DFT-r2SCAN predicts that ordered ScSe0.2S0.8 (R-3m) has a shear modulus of 55 GPa and a Young's modulus of 139 GPa.
r²SCAN+rVV10 predicts that CuGeAsS (R3m) has a density of 5.10 g/cm³, an energy above competing phases of -18 meV/atom and a cohesive energy of 3.84 eV/atom.
DFT-r2SCAN predicts that MnCo3Ge2 (Pmma) has an energy of formation of -0.03 eV per atom.
r²SCAN with independent particles and HSE06's gap, where absorption reaches 1 per μm predicts that ordered Mg0.25Zn0.75S (P-43m) has a photon energy at which absorption reaches 1 per μm of 3.59 eV.
DFT-r2SCAN predicts that CsSmCdSe3 (Cmcm) (remark: 4f moments left out) has a net moment of 0.00 μB per atom.
r²SCAN linear response gives FeNi7 (P4/mmm) (transition: Curie) a mean-field Curie temperature by linear response of 1634 K, a Curie-Weiss temperature by linear response of 1634 K and a magnon bandwidth by linear response of 149 meV.
DFT-r2SCAN predicts that Mn2CoSn3 (Cmmm) has a bulk modulus of 60 GPa.
PBEsol, with independent particles gives Pr5Os2Ag (I4/mcm) (gap: HSE06) a thickness for an optical density of 3 at 193 nm of 54 nm, a film's refractive index n at 193 nm of 1.04 and a film's extinction coefficient k at 193 nm of 2.07.
DFT-r2SCAN gives B19 MoPt a bulk modulus of 296 GPa.
r²SCAN+rVV10 gives a ZnTeO4(11-1) slab (P2/c) a surface energy of 1.05 J/m².
DFT-r2SCAN gives Sm5Ir2Bi (I4/mcm) an energy of formation of -0.82 eV per atom.
OFR2 gives CrCo3 (P-6m2) a density of 9.11 g/cm³ and a states at Fermi level of 1.11 per eV per atom.
DFT-HSE06 gives Li3Zn2SbO6 (C2/m) a static permittivity of 21.3.
AMSET without the carriers' screening of phonons (r²SCAN's bands fitted to HSE06's, with spin-orbit coupling) gives SrSbO2Cl (Cmcm) a mobility of holes at 600 K by AMSET of 1 cm²/(V s), a peak power factor with holes at 600 K by AMSET of 2.5 μW/(cm K²), a Seebeck coefficient with 10¹⁹ holes per cm³ at 600 K by AMSET of 525 μV/K, a peak figure of merit with holes at 600 K for an assumed lattice of 0.14, a mobility of holes at 600 K by AMSET along the second-best axis of 1 cm²/(V s) and a rate at which polar phonons scatter holes in the pure crystal at 600 K of 789.8 per ps.
derived from Eliashberg theory (on r²SCAN's linear response, with PBEsol's spin-orbit correction) predicts that WNi4 (I4/m) has a depairing current density without defects of 0.00 MA/cm².
Measurements on SrGeOSe2 (P212121) find a band gap of 3.16 eV (orthorhombic). DFT-HSE06 predicts that SrGeOSe2 (P2_12_12_1) has a theoretical least direct gap of 3.40 eV.
r²SCAN, from the optical spectrum gives Mn5SiB2 (I4/mcm) a plasma energy of the free electrons of 2.65 eV.
DFT-HSE06 predicts that CuHg2InS4 (I-4) has an energy of formation of -0.44 eV per atom.
DFT-r2SCAN predicts that YFe6Ga6 (Immm) has a volume of 14.2 Å³ per atom.
DFT-r2SCAN predicts that DyFe5B2 (Immm) has a bulk modulus of 171 GPa.
DFT-r2SCAN gives Sr3Ta4O12 (Im-3m) a width of the clear window above the lowest plasmon of 2.92 eV, a width of the hyperbolic range of photon energy of 0.00 eV, a chroma C* of 53, a lightness L* of 23, a redness a* of 53 and a yellowness b* of -3.
DFT-r2SCAN gives Sc2Au3Ga5 (Cmc2_1) a shear modulus of 42 GPa and a Young's modulus of 111 GPa.
DFT-r2SCAN gives Mn4FeAl5 (P4/mmm) a volume of 13.7 Å³ per atom.
DFT-r2SCAN predicts that Ra2Y2O5 (Pbam) has a lattice thermal conductivity along a at 300 K by the Boltzmann equation in r2SCAN of 2.40 W/(m K), a lattice thermal conductivity along b at 300 K by the Boltzmann equation in r2SCAN of 2.08 W/(m K), a lattice thermal conductivity along c at 300 K by the Boltzmann equation in r2SCAN of 2.07 W/(m K), a free path beyond which half of the heat is carried at 300 K by the Boltzmann equation in r2SCAN of 23.0 nm, a mean lattice thermal conductivity with one isotope of each element at 300 K by the Boltzmann equation in r2SCAN of 2.19 W/(m K) and a share of the heat-carrying phonons' scattering that is by four-phonon collisions at 300 K by the Boltzmann equation in r2SCAN of 7.8 %.